compound	symmetry	method	elastic shear modulus [GPa]	E-modulus [GPa]
Mg4Pd3Cu	R-3m	r²SCAN	30	81.1
TiGeF6	Fm-3m	r²SCAN	19	51
NaI3O8	P-4	r²SCAN	12	29
Cu8Ag	I4/mmm	r²SCAN	50	135